NiAs-type TiS, interstitial N / r²SCAN / Eb of one added N atom: -1.08 eV / volume change on inserting one N atom: 12.2 Å3 / total magnetic moment of the cell with one extra N atom relative to the pristine cell: 2.51 μB
Hf2B3 [Cmcm, #63], interstitial N / LDA / Eb of one added N atom: 2.40 eV / volume change on inserting one N atom: 6.7 Å3 / total magnetic moment of the cell with one extra N atom relative to the pristine cell: 0.00 μB
Ta3Ge [I-4, #82], interstitial N / r²SCAN (remark: for that concentration alone) / Eb of one added N atom: 1.23 eV
HfZr4O [C2/c, #15], interstitial N / r²SCAN / Eb of one added N atom: 4.21 eV / volume change on inserting one N atom: 1.9 Å3 / total magnetic moment of the cell with one extra N atom relative to the pristine cell: 0.00 μB
V5Al2C3 [R-3m, #166], interstitial N / r²SCAN / Eb of one added N atom: 0.80 eV / volume change on inserting one N atom: 5.3 Å3 / total magnetic moment of the cell with one extra N atom relative to the pristine cell: 0.00 μB
wolframite-type ScNbO4 [P2/c], interstitial N / r²SCAN / Eb of one added N atom: -4.38 eV / volume change on inserting one N atom: 9.5 Å3 / total magnetic moment of the cell with one extra N atom relative to the pristine cell: 1 μB
HfZrN2 [R-3m, #166], native N interstitial / r²SCAN / Eb of one added N atom: -2.29 eV / volume change on inserting one N atom: 12.6 Å3 / total magnetic moment of the cell with one extra N atom relative to the pristine cell: 0.00 μB
MnNi4 [I4/m], interstitial N / r²SCAN / Eb of one added N atom: -0.55 eV / volume change on inserting one N atom: 6.5 Å3 / total magnetic moment of the cell with one extra N atom relative to the pristine cell: -1.7 μB